Computed values

Compound & Space group & Theory & Result \\
\hline
Fe$_{3}$S & I$\bar{4}$ & r2SCAN meta-GGA & electrons per atom (filled shells, Fe 3d) 6.8; band centre from the Fermi level (filled shells, Fe 3d) -3.03 eV; electrons per atom (filled shells, S 3p) 4.8; band centre from the Fermi level (filled shells, S 3p) -6.80 eV \\
SrAg$_{8}$Al$_{4}$ & I4/mmm & r2SCAN meta-GGA & mean Bader basin volume (Sr) 17.9 Å³; mean Bader basin volume (Ag) 21.0 Å³; mean Bader basin volume (Al) 12.7 Å³ \\
Cs$_{4}$H$_{2}$IBr & P2/m & r²SCAN with spin–orbit coupling & valence spin splitting 0.00 meV; valence spin splitting coefficient α 0.00 eV Å; conduction spin splitting 0.00 meV; conduction spin splitting coefficient α 0.00 eV Å \\
La12Fe6Sb & Im-3 & r2SCAN meta-GGA & states at the Fermi level per eV per atom of its element (La 5d) 0.88; states at the Fermi level per eV per atom of its element (La 4f) 0.096; states at the Fermi level per eV per atom of its element (Fe 3d) 0.64; states at the Fermi level per eV per atom of its element (Sb 5s) 0.036; states at the Fermi level per eV per atom of its element (Sb 5p) 0.19 \\